Pb3SnO4 in Pm, sheet, 1 layer
functional: r2SCAN
remark: doubtful
CBM depth below vacuum: 2.5 eV